According to r2SCAN+rVV10, CuHgMnSnSe4 (space group I-4) has a volume per atom of 26.1 Å3/atom.

At the DFT-r2SCAN level, Ba3MgIn3 (space group C2/m) shows a volume per atom of 38.1 Å3/atom.

According to DFT-r2SCAN, La$_{2}$Rh$_{5}$Sb$_{2}$ (space group P4/mmm, No. 123) has a volume per atom of 20.3 Å3/atom.

At the DFT-r2SCAN level, K$_{3}$O$_{6}$RhY$_{2}$ (space group C2/m, No. 12) shows a volume per atom of 14.8 Å3/atom.

According to r2SCAN+U, As$_{2}$Co$_{2}$O$_{8}$Pb (space group R$\bar{3}$, No. 148) has a volume per atom of 12.3 Å3/atom.

At the r2SCAN+rVV10 level, CuI$_{6}$U (space group C2, No. 5) shows a volume per atom of 39.0 Å3/atom.

According to r2SCAN+rVV10, Pd3AuTe6 (space group R3) has a volume per atom of 25.3 Å3/atom.

At the DFT-r2SCAN level, Y2InGa3 (space group Fmmm) shows a volume per atom of 22.3 Å3/atom.